Computed values

| crystal | space group | case | theory | remark | result |
|---|---|---|---|---|---|
| WReO6 | P4/mmm | Nb substituting for W, 1 in 4 | DFT (r2SCAN) | doubtful: it includes the strain energy of another functional's geometry | substitution energy -0.5 eV |
| hexagonal AgAl | P6̄m2, No. 187 | neutral antisite Ag on the Al sublattice (AgAl), simulation box of 36 atoms | DFT (PBE) | doubtful | density of states within about 0.4 eV of the Fermi level 0.244 states/eV per atom |
| YSc3Al2N6 | P3m1 | - | PET-OMat-S (machine-learned potential) | - | shear modulus (Hill average) 122.5 GPa; Young's modulus (Hill average) 304.9 GPa; elastic constant C11 378.9 GPa; elastic constant C12 126.4 GPa; elastic constant C13 86.27 GPa; elastic constant C33 431.1 GPa |
| tetragonal ZrSiO₄ (100) surface | I4̄m2, No. 119 | 3.8 Å thin film | HSE06@PBE | - | calculated smallest direct gap 5.753 eV |